First-principles data

Compound; Case; Method; Remark; Log10 of the reaction probability per collision from the gas (300 °C, if the layer doesn't block it)
bond cleavage in H₂O* to yield OH* and H* on Ir(211) with an acetylacetonate adlayer of 1.6 ligands nm⁻²; 1.82 nm² cell, acac: acetylacetonate; harmonic transition-state theory on rev-vdW-DF2; "this method missed its lab check on clean surfaces' barriers; the layer has a lower arrangement that the search missed; counts from the reactant's rearranged layer; the top may be too high, as its layer is in a higher form than the reactant's; the search may have missed a lower arrangement of the layer; any barrier to entering the layer is left out"; -1.6
reaction Ru(C6H6)(tmm)* → Ru(tmm)* + C6H6* on Ru(0001) precovered with 7.5 NH per nm²; 1.59 nm² cell, tmm: trimethylenemethane; harmonic transition-state theory on RPBE//rev-vdW-DF2; "the layer has a lower arrangement that the search missed; the path may rise further; any barrier to entering the layer is left out; only an estimate, as no saddle converged; may be too fast, as any rise to the separated fragments isn't counted"; -23.7
the reaction MoH2(EtCp)2* → MoH2(cyclo[C(CHCH3)CHCHCHCH])(EtCp)* + H* on Mo(110) precovered with 9.1 H per nm²; 1.75 nm² cell; harmonic transition-state theory on rev-vdW-DF2; "this method missed its lab check on clean surfaces' barriers; may be too fast, as any rise to the separated fragments isn't counted"; 0.0